rev-vdW-DF2 predicts that CCF2 adsorbed on Ir(100) has a shortest C–Ir bond length between adsorbate and surface of 2.15 Å, an intramolecular C–C bond length of the adsorbed species of 1.44 Å and a length of the C–F bond in the adsorbed state of 1.35 Å.

rev-vdW-DF2 gives CO adsorbed on Si-terminated IrSi(011) (axes b < a < c) carrying 2.5 preadsorbed Cl per nm² (simulation cell of 1.57 nm² in the surface plane) a shortest C–Ir bond length between adsorbate and surface of 1.99 Å and a length of the C–O bond in the adsorbed state of 1.17 Å.